Calculated properties

At the HSE06//r2SCAN+rVV10 level, the pristine monoclinic HfO2(-111) slab after swapping 6.9 O atoms per nm² for 2 F atoms each (1.31 nm² cell) shows a highest occupied level of the slab (relative to vacuum) of -10.33 eV and a lowest unoccupied level of the slab (relative to vacuum) of -4.69 eV.